C9H5N [P-1, No. 2] (+0.75% biaxial strain parallel to (001)) was studied in HSE06+D3(BJ), where its calculated band gap equals 3.81 eV.